Calculated properties

With DFT-LDA, we obtain for C18H22Al2O4Se2 (P-1, No. 2) (at 2 GPa) a calculated band-gap energy of 3.31 eV.
Calculations on Ba3Al3CdAu4 (Cm) with DFT (PBEsol) yield a R at 589 nm of 54.39 %, a refractive index n (λ = 589 nm) of 2.597, an extinction coefficient κ (λ = 589 nm) of 3.137, a refractive index n (λ = 193 nm) of 0.870 and an extinction coefficient κ (λ = 193 nm) of 1.488.
With PBEsol0, we obtain for AuAgCl6 (P312) (remark: doubtful) a calculated band-gap energy of 1.75 eV.
Calculations on Ag2CoSnS4 (I-4) (+1% biaxial strain in the (001) plane) with HSE06 hybrid DFT yield a volume per atom of 23.2 Å3/atom.
Calculations on ScIn2B2N5 (R3m) with HSE06 hybrid DFT yield a calculated band-gap energy of 1.78 eV.
With HSE06 hybrid DFT, we obtain for Ga2Al2PSb3 (P1) (P1 order with 50% unlike pairs) a volume per atom of 26.6 Å3/atom.
Calculations on C8H6ClN (P-1) with r²SCANh yield a calculated band-gap energy of 4.52 eV.
Calculations on SnCdSTe (R3m, No. 160) with r2SCAN meta-GGA yield a volume per atom of 26.2 Å3/atom.
Calculations on Mg2ZnS2Se (Cmc21) with MACE-MPA-0 (machine-learned potential) yield a lowest optical-branch frequency at the BZ center (negative for an imaginary mode) of 67.03 cm^-1.
With evGW0@r²SCAN, we obtain for rhombohedral S (R-3, No. 148) (at 1.5 GPa) a calculated band-gap energy of 3.74 eV. When S (native sulfur, Fddd) at ambient pressure is measured, the band gap is 2.6 eV (approximate).
With r2SCAN meta-GGA, we obtain for Mg6Te5Se (C2/m, No. 12) (-3.6% uniaxial strain along [010]) a volume per atom of 24.8 Å3/atom.
With SG4, we obtain for Au3Cu2La2 (C2/m, No. 12) (at 3 GPa) a volume per atom of 19.5 Å3/atom.
With PET-OMat-S (machine-learned potential), we obtain for Al2CrNb3Si2 (P3m1, No. 156) a Hill shear modulus of 58.04 GPa, a Hill-averaged Young's modulus of 152.0 GPa, a C11 of 168.1 GPa, a C12 of 98.79 GPa, a C13 of 119.9 GPa and a C33 of 198.3 GPa.
With DFT (PBEsol), we obtain for Co6Ir3MoNb2 (Pmmm, No. 47) (+2.4% biaxial strain in the (001) plane, other dimensions held) a magnetic moment of 0.11 Bohr magnetons per atom.
With N12, we obtain for Sc6UO12 (R-3) (remark: doubtful) a hole effective mass (harmonic mean over directions) of 2.323 m_0.
With DFT (PBEsol), we obtain for NbRh2 (I4/mmm) a calculated band-gap energy of 0.00 eV.